| Crystal | Space group | Functional | Remark | Energy of mixing from Rb2CdSnCl6 and K2CdSnCl6 in the R-3 structure [meV/atom] |
|---|---|---|---|---|
| KRbCdSnCl6 | R3 | SCAN | doubtful: it includes the strain energy of another functional's geometry | 1.218 |